Calculated properties

Formula & Space group & Method & Remark & E$_{form}$ [eV atom⁻¹] \\
\hline
SrCa$_3$Mg$_6$Ga$_2$ & R3m & HSE06 & - & -0.2 \\
Sb3S2 & I4/mmm & SevenNet-l3i5 (machine-learned potential) & doubtful: it includes the strain energy of another functional's geometry & 0.2 \\
Cs$_2$K$_3$RbS$_2$Se$_3$Te & P1 & HSE06 & - & -1.0 \\
Tl$_2$CdPbBr$_6$ & R3 & MS0 & doubtful: it includes the strain energy of another functional's geometry & -0.9 \\
VPtGa$_2$ & P4/mmm & HSE06 & - & -0.5 \\
Ga$_2$PSb & Cm & r²SCAN+rVV10 & - & -0.3 \\
CeNiO$_3$ & R-3c & PBEsol & not the ground state; doubtful & -2.3 \\
Ag$_2$SnSb & Fm-3m & HSE06 & - & 0.2 \\
YAgTe2 & P212121 & HSE06 & - & -1.1 \\
Sn2Pb3Se2Te3 & R3m & PET-OMat-S (machine-learned potential) & - & -0.4 \\
W$_2$IrRh & P4/mmm & r2SCAN & - & -0.2 \\
LiGeNO & Pmmn & r²SCAN+D3(BJ) & - & -1.2 \\
Zn$_2$CdGe$_3$As$_6$ & C2 & r2SCAN & - & -0.2 \\
GaWCN & P3m1 & LDA & doubtful: it includes the strain energy of another functional's geometry & -0.1 \\
La2ScSbTe6 & Cm & HSE06+D3(BJ) & - & -1.2 \\
Ba$_2$Zn$_2$SiGe & P-6m2 & mBEEF & - & -0.5 \\
AgCu$_2$SiS$_4$ & I-42m & TM & doubtful: it includes the strain energy of another functional's geometry & -0.4 \\
Na3LuBrCl5 & P1 & r²SCAN+D3(BJ)-ATM+SOC & - & -2.3 \\
Li3SbSe3S & Cm & rSCAN & doubtful: it includes the strain energy of another functional's geometry & -0.9 \\
Pb$_2$SnCdSe$_4$ & Pm & rSCAN & doubtful: it includes the strain energy of another functional's geometry & -0.5 \\
ScZr3 & P-6m2 & PBEsol & - & 0.0 \\
MgAs$_2$O$_6$ & P-31m & PBEsol & - & -1.7 \\
Mg3CdHg2Se2Te4 & P1 & HSE06 & - & -0.8 \\
Mo2SSeTe2 & R3m & LDA & - & -0.5 \\